Computed values

Formula; Symmetry; Case; Functional; E_f [eV atom⁻¹]; experiment
Pt15Sn14S18; R3; -; DFT (r2SCAN); -0.52; -
CsSrBi; P4/nmm; -; DFT (r2SCAN); -0.91; -
Hg; No. 71; -; DFT (r2SCAN); -0.01; -
Ti4GeB4N; No. 194; -; DFT (r2SCAN); -1.14; -
Ir2SnBaO6; No. 12; -; DFT (r2SCAN); -1.52; -
IrRe2B6; No. 63; -; DFT (r2SCAN); -0.34; -
In2NiCa; No. 63; -; DFT (r2SCAN); -0.44; -
CrCoMgS4; No. 74; -; DFT (r2SCAN); -0.99; -
TiScCN; No. 123; -; DFT (r2SCAN); -1.48; -
ReCsO4; No. 14; -; PBE0; -1.89; ReCsO4 (Pnma): formation enthalpy -1076 kJ/mol, or -1.859 eV/atom (298 K)
AuO2; No. 58; -; DFT (r2SCAN); 0.19; -
InCsP; No. 12; -; DFT (r2SCAN); -0.54; -
Li6Os8Ir7; R-3m; no spin; DFT (r2SCAN); -0.12; -
AuSb4Te7; No. 164; -; r2SCAN+D4; -0.10; -
TaTiO3N; No. 4; -; r2SCANh; -2.71; -
PtLi2Ge2; No. 166; -; DFT (PBEsol); -0.51; -